DFT results

formula  system  functional  remark  height of its centre of mass above the sheet's mid-plane [Å]  lateral offset d∥ of the centre of mass relative to the defect centre [angstrom]  acute angle between the molecule's axis and the sheet's normal [degrees]  q_Bader(molecule) [e]  shortest Cl(molecule)–H(sheet) distance [angstrom]  shortest Cl(molecule)–N(sheet) distance [angstrom]
one Cl2 molecule on free-standing monolayer h-BN with a ten-atom hole (two fused rings) whose 8 rim atoms each carry one H  defect relaxes to a structure with nonequivalent sides, one referred to as upper, at the TS for threading through  r²SCAN+rVV10  the molecule can also react with the sheet  -1.11  0.79  34  0.00  2.53  3.24